Computed values

r2SCAN+rVV10 run on amorphous Al₂O₃ surface with an OH density of 7.2 nm⁻², reaction O-[C3H9Si]* + AlMe2(OiPr) → O-AlMe(OiPr)* + [C3H9Si]Me (AlMe2(OiPr) = isopropoxodimethylaluminium) at a full inhibitor layer of (dimethylamino)trimethylsilane (bound by SiMe3(NMe2) + H* → SiC3H9* + C2H7N; 2.7 per nm²), cell footprint 1.11 nm² (remark: not checked against measurements; one patch of a glass that a learned potential made; the slab has a lower form) finished: ΔETS (vs. separated reactants) = 0.14 eV, ΔE‡ (from the adsorbed state) = 1.47 eV, reaction energy to the adsorbed products, relative to the separated reactants = -0.76 eV, reaction energy including product desorption, relative to the separated reactants = -0.48 eV
PBE0-D3(BJ) on r2SCAN+rVV10 geometries run on a-SiBCN (8 at.% H, Si₂₈B₂₄N₅₄C₈H₁₀ supercell), reaction B-N + NH3 → B-NH2 + H-N of one molecule with one B-N bond, mean value for 3 representative bonds (remark: barely checked against measurements; the glass is a bond-switching model; this glass's gap and easiest reactions may be those of defects; probably about 0.2 eV too low, to judge by coupled cluster on molecules; at some sites the attacked bond doesn't fully break) finished: energy of the transition state with respect to the separated reactants (free molecule and glass) = 1.50 eV
rev-vdW-DF2//r2SCAN+rVV10 run on bare Cu(111), reaction Ru(EtCp)(NC4H4) → Ru(EtCp)* + NC4H4* (Ru(EtCp)(NC4H4) = (ethylcyclopentadienyl)(pyrrolyl)ruthenium), 0.88 nm² cell (remark: r2SCAN+rVV10 missed its lab check on barriers) finished: ΔETS (vs. separated reactants) = 0.06 eV
rev-vdW-DF2//r2SCAN+rVV10 run on bare TiN(100) surface, reaction MoOCl4 → MoOCl3* + Cl* at a full inhibitor layer of ethanol (bound by EtOH → C2H5O* + ½ H2; 6.7 per nm²), cell footprint 1.78 nm² (remark: not checked against measurements) finished: ΔETS (vs. separated reactants) = -0.50 eV, inhibitor-induced shift in transition-state energy (inhibited minus uninhibited surface, each at its best site) = 3.97 eV
rev-vdW-DF2//r2SCAN+rVV10 run on Ru(0001) (clean surface), reaction Hf(NMe2)4 → C8H23HfN4* + H* (by C-H scission; Hf(NMe2)4 = tetrakis(dimethylamido)hafnium) at a full inhibitor layer of hexafluoroacetylacetone (enol) (bound by Hhfac → C5HO2F6* + ½ H2; 2.5 per nm²), cell footprint 1.57 nm² (remark: not checked against measurements; the inhibitors move aside, over an unknown barrier) finished: ΔETS (vs. separated reactants) = 0.18 eV, ΔE‡ (from the adsorbed state) = 0.91 eV, inhibitor-induced shift in transition-state energy (inhibited minus uninhibited surface, each at its best site) = 3.02 eV
ωB97M-V//r2SCAN+rVV10 run on amorphous HfO₂ surface with an OH density of 6.7 nm⁻², reaction [C6H13S]* + Hf(NMe2)4 → NMe2* + [C6H13S]Hf(NMe2)3 (Hf(NMe2)4 = tetrakis(dimethylamido)hafnium) at a full inhibitor layer of hexanethiol (bound by HexSH + OH* → C6H13S* + H2O; 4.2 per nm²), cell footprint 1.19 nm² (remark: not checked against measurements; from a constrained structure, not a true saddle; one patch of a glass that a learned potential made; the constraint may raise the top; the products lie above the transition state) finished: ΔETS (vs. separated reactants) = 0.95 eV
r2SCAN+rVV10 run on bare Cu₂O(111) surface, ligand transfer O* + NbF5 → O-NbF4* + F*, which hands F to a top Cu atom (originally bonded to 1 O), simulation cell with a 1.24 nm² cross-section parallel to the surface (remark: not checked against measurements; a higher saddle may lie on the way; a lower path may exist; a spin crossing wasn't calculated; much of the barrier may be the way back from a partly reacted state) finished: apparent activation barrier relative to the separated reactants = -1.15 eV, energy barrier for the back reaction = 0.08 eV
ωB97M-V//r2SCAN+rVV10 run on amorphous SiO₂ surface with an OH density of 4.1 nm⁻², reaction O-H* + Ru(EtCp)(dmpd) → O-Ru(EtCp)* + Hdmpd (Ru(EtCp)(dmpd) = (2,4-dimethylpentadienyl)(ethylcyclopentadienyl)ruthenium) at a full inhibitor layer of bis(dimethylamino)dimethylsilane (bound by SiMe2(NMe2)2 + H* → SiC4H12N* + C2H7N; 2.1 per nm²), less one molecule per cell,, cell footprint 1.45 nm² (remark: not checked against measurements; from a constrained structure, not a true saddle; one patch of a glass that a learned potential made; the reference layer relaxed to a lower form; the slab has a lower form) finished: ΔETS (vs. separated reactants) = 0.23 eV, ΔE‡ (from the adsorbed state) = 1.24 eV, inhibitor-induced shift in transition-state energy (inhibited minus uninhibited surface, each at its best site) = 0.69 eV
rev-vdW-DF2//r2SCAN+rVV10 run on bare Mo(110), reaction [C6H17N2Si]* + Ru(EtCp)2 → EtCp* + [C6H17N2Si]Ru(EtCp)* (Ru(EtCp)2 = bis(ethylcyclopentadienyl)ruthenium) at a full inhibitor layer of bis(dimethylamino)dimethylsilane (bound by SiMe2(NMe2)2 → SiC6H17N2* + ½ H2; 2.0 per nm²), 1.54 nm² cell (remark: not checked against measurements; from a constrained structure, not a true saddle) finished: ΔETS (vs. separated reactants) = 4.70 eV, ΔE‡ (from the adsorbed state) = 5.38 eV
ωB97M-V//r2SCAN+rVV10 run on amorphous Si₃N₄ surface with 4.3 NH₂ nm⁻² and 4.3 NH nm⁻², reaction Ru(tmm)(CO)3 → Ru(tmm)(CO)2* + CO (Ru(tmm)(CO)3 = tricarbonyl(trimethylenemethane)ruthenium) at a full inhibitor layer of trichloro(propyl)silane (bound by Si(nPr)Cl3 + H* → SiC3H7Cl2* + HCl; 2.6 per nm²), cell footprint 1.16 nm² (remark: not checked against measurements; a higher saddle may lie on the way; from a constrained structure, not a true saddle; its edge-sharing tetrahedra may be unusually reactive; one patch of a glass that a learned potential made; the slab has a lower form) finished: ΔETS (vs. separated reactants) = 1.53 eV, ΔE‡ (from the adsorbed state) = 2.22 eV, inhibitor-induced shift in transition-state energy (inhibited minus uninhibited surface, each at its best site) = 0.68 eV
rev-vdW-DF2 on r2SCAN+rVV10 geometries run on Ta₂O₅ with an amorphous structure, reaction Ta-O + H2 → Ta-H + H-O of one molecule with one Ta-O bond, attack on the Ta of an TaO5 unit at one 1.92 Å bond chosen for a low saddle point, leaving O shared by 2 Ta with a bridging angle of 132° (remark: barely checked against measurements; a learned potential made the glass; probably about 0.2 eV too low, to judge by coupled cluster on molecules; the search is unsure in glasses with a metal; reducing the cations instead may be far more favourable; the attacked bond doesn't fully break) finished: energy of the transition state with respect to the separated reactants (free molecule and glass) = 1.13 eV, activation energy relative to the molecule's lowest-energy state next to the bond = 0.89 eV
r2SCAN+rVV10 run on clean (10-10) face of GaN in which one indium atom occupies the nearest like surface site sharing no bond with the reaction site, reaction NH3(g) → NH2* + H* (dissociative adsorption; NH2 goes to the Ga atom and H to the N atom) at two bonded surface atoms (bare Ga and bare N), cell cross-section 1.32 nm² parallel to the surface (remark: this method missed its lab check on barriers) finished: relative energy of the transition state (zero = separated reactants) = -0.76 eV, activation energy for the back reaction = 1.86 eV
r2SCAN+rVV10 run on amorphous TiO₂ surface with an OH density of 4.1 nm⁻², reaction Ru(tmm)(CO)3 → Ru(tmm)(CO)2* + CO (Ru(tmm)(CO)3 = tricarbonyl(trimethylenemethane)ruthenium) at a full inhibitor layer of (dimethylamino)trimethylsilane (bound by SiMe3(NMe2) + H* → SiC3H9* + C2H7N; 3.4 per nm²), less one molecule per cell,, cell footprint 1.46 nm² (remark: not checked against measurements; one patch of a glass that a learned potential made) finished: ΔETS (vs. separated reactants) = 1.11 eV, ΔE‡ (from the adsorbed state) = 1.71 eV, inhibitor-induced shift in transition-state energy (inhibited minus uninhibited surface, each at its best site) = 0.13 eV, reaction energy to the adsorbed products, relative to the separated reactants = 0.64 eV, reaction energy including product desorption, relative to the separated reactants = 0.88 eV
r2SCAN+rVV10 run on H-passivated Si(100)-2×1 with each dimer atom bonded to one H, reaction MoOF4 → MoOF4* (in which the surface's Si-H bond parts), cell footprint 1.18 nm² (remark: this method missed its lab check on barriers; a higher saddle may lie on the way; a spin crossing wasn't calculated; its electronic state is in doubt; the path was followed in a higher electronic state) finished: ΔETS (vs. separated reactants) = 0.81 eV
optB88-vdW//r2SCAN+rVV10 run on model of the native oxide film on cobalt, wurtzite CoO(0001) with bridging OH at a surface density of 5.7 nm⁻², reaction HfCl4 → HfCl3* + Cl* at a full inhibitor layer of aniline (bound by aniline + OH* → C6H6N* + H2O; 3.6 per nm²), less one molecule per cell,, cell footprint 1.40 nm² (remark: not checked against measurements; this method nearly closes the oxide's gap) finished: ΔETS (vs. separated reactants) = -2.48 eV, ΔE‡ (from the adsorbed state) = 0.16 eV, inhibitor-induced shift in transition-state energy (inhibited minus uninhibited surface, each at its best site) = 0.07 eV, reaction energy to the adsorbed products, relative to the separated reactants = -2.57 eV
rev-vdW-DF2//r2SCAN+rVV10 run on bare W(110), reaction Hf(MeCp)2Me(OMe) → Hf(MeCp)2(OMe)* + Me* (Hf(MeCp)2Me(OMe) = methoxo(methyl)bis(methylcyclopentadienyl)hafnium) at a full inhibitor layer of butanal (bound by butanal → C4H7O* + ½ H2; 4.0 per nm²), less one molecule per cell,, 1.48 nm² cell (remark: not checked against measurements; from a constrained structure, not a true saddle; the inhibitors move aside, over an unknown barrier) finished: ΔETS (vs. separated reactants) = 2.22 eV, ΔE‡ (from the adsorbed state) = 3.16 eV, inhibitor-induced shift in transition-state energy (inhibited minus uninhibited surface, each at its best site) = 4.76 eV
HSE06-D3(BJ)//r2SCAN+rVV10 run on fluorinated beta-Ga₂O₃(010), 11.6 F/nm², ligand transfer F* + Al(C2H5)3 → C2H5* + AlF(C2H5)2, which hands C2H5 to a top Ga atom (originally bonded to 3 F and 2 O), simulation cell with a 1.37 nm² cross-section parallel to the surface (remark: r2SCAN+rVV10 missed its lab check on barriers; the saddle may be that of another motion; the surface is metastable, as it has a lower form) finished: apparent activation barrier relative to the separated reactants = -2.47 eV, reverse activation energy from the adsorbed products = 0.67 eV, overall energy barrier, desorption included (largest energy rise from any state to any later state) = 1.70 eV
rev-vdW-DF2//r2SCAN+rVV10 run on Co(0001) (clean surface), reaction [C5H7O2]* + MoO2Cl2 → Cl* + [C5H7O2]MoO2Cl* at a full inhibitor layer of acetylacetone (enol) (bound by Hacac → C5H7O2* + ½ H2; 2.7 per nm²), cell footprint 1.47 nm² (remark: not checked against measurements; a structure isn't fully relaxed; from a constrained structure, not a true saddle) finished: ΔETS (vs. separated reactants) = 0.05 eV
rev-vdW-DF2//r2SCAN+rVV10 run on amorphous WO3 with 4.1 OH per nm² (a model of tungsten's native oxide), reaction [C2H3O2]* + Ru(tmm)(CO)3 → [C2H3O2]Ru(tmm)(CO)2* + CO (Ru(tmm)(CO)3 = tricarbonyl(trimethylenemethane)ruthenium) at a full inhibitor layer of acetic acid (bound by AcOH + OH* → C2H3O2* + H2O; 3.4 per nm²), less one molecule per cell,, 1.46 nm² cell (remark: not checked against measurements; an unconfirmed saddle; one patch of a glass that a learned potential made) finished: ΔETS (vs. separated reactants) = 1.37 eV, ΔE‡ (from the adsorbed state) = 2.02 eV
r2SCAN on r2SCAN+rVV10 geometries run on amorphous carbon-doped silicon oxide (SiCOH) with a methyl/Si molar ratio of one third (represented by Si₃₀C₁₀O₅₅H₃₀), reaction Si-CH3 + H2O → Si-OH + CH4 of one molecule with one Si-CH3 bond, at one 1.83 Å bond picked as typical, with the attacked Si bonded to O at 1.61, O at 1.62, O at 1.64 and C at 1.83 Å, and the leaving C to 3 H and 1 Si at angles of 110°, 111° and 112° to the bond (remark: barely checked against measurements; the glass is a bond-switching model; probably about 0.2 eV too low, to judge by coupled cluster on molecules) finished: energy of the transition state with respect to the separated reactants (free molecule and glass) = 1.91 eV, activation energy relative to the molecule's lowest-energy state next to the bond = 2.09 eV
rev-vdW-DF2 on r2SCAN+rVV10 geometries run on Si₃₆F₈O₆₈ model of FSG (SiOF) containing 7 atom % F, reaction Si-O + H2O → Si-OH + H-O of one molecule with one Si-O bond, minimum encountered when sampling such bonds (remark: barely checked against measurements; the glass is a bond-switching model; probably about 0.2 eV too low, to judge by coupled cluster on molecules) finished: energy of the transition state with respect to the separated reactants (free molecule and glass) = 0.40 eV
optB88-vdW//r2SCAN+rVV10 run on a-Si₂N₂O with mixed termination (1.7 NH₂ + 3.4 OH + 3.4 NH per nm²), reaction O-[C3H9Si]* + HfCl4 → O-HfCl3* + [C3H9Si]Cl at a full inhibitor layer of (dimethylamino)trimethylsilane (bound by SiMe3(NMe2) + H* → SiC3H9* + C2H7N; 2.5 per nm²), less one molecule per cell,, cell footprint 1.18 nm² (remark: not checked against measurements; its edge-sharing tetrahedra may be unusually reactive; one patch of a glass that a learned potential made; the slab has a lower form) finished: ΔETS (vs. separated reactants) = 0.52 eV, ΔE‡ (from the adsorbed state) = 1.62 eV, reaction energy to the adsorbed products, relative to the separated reactants = -0.80 eV, reaction energy including product desorption, relative to the separated reactants = -0.21 eV
rev-vdW-DF2 on r2SCAN+rVV10 geometries run on amorphous organosilica (SiCOH) with a quarter of its siloxane linkages replaced by Si-CH₂-Si (represented by Si₃₂C₁₆O₄₈H₃₂), reaction Si-O + HF → Si-F + H-O of one molecule with one Si-O bond, single typical site: bond length 1.62 Å, Si under attack with 4 O neighbors, departing O with 2 Si neighbors and a bond angle of 144° (remark: barely checked against measurements; the glass is a bond-switching model; probably about 0.2 eV too low, to judge by coupled cluster on molecules) finished: energy of the transition state with respect to the separated reactants (free molecule and glass) = 0.95 eV, activation energy relative to the molecule's lowest-energy state next to the bond = 1.42 eV
r2SCAN+rVV10 run on bare Pt(111), reaction MoCl5 → MoCl4* + Cl* at a full inhibitor layer of acetic acid (bound by AcOH → C2H3O2* + ½ H2; 7.2 per nm²), 1.67 nm² cell (remark: not checked against measurements; a surface atom is drawn up, over an unknown barrier; an inhibitor lifts off the surface, over an unknown barrier; an unconfirmed saddle; includes a rearrangement of the surface; the inhibitors move aside, over an unknown barrier) finished: ΔETS (vs. separated reactants) = 0.71 eV, inhibitor-induced shift in transition-state energy (inhibited minus uninhibited surface, each at its best site) = 3.82 eV
rev-vdW-DF2 on r2SCAN+rVV10 geometries run on ZrSiO₄ with an amorphous structure, reaction Zr-O + H2O → Zr-OH + H-O of one molecule with one Zr-O bond, single reaction site picked for a low TS: breaking bond 2.09 Å, first shell of attacked Zr 5 O, first shell of leaving O 3 Zr, angles to the bond at leaving atom 98° and 149° (remark: barely checked against measurements; a learned potential made the glass; other bonds change too; probably about 0.2 eV too low, to judge by coupled cluster on molecules; the search is unsure in glasses with a metal; the attacked bond doesn't fully break) finished: energy of the transition state with respect to the separated reactants (free molecule and glass) = -0.81 eV, activation energy relative to the molecule's lowest-energy state next to the bond = 0.33 eV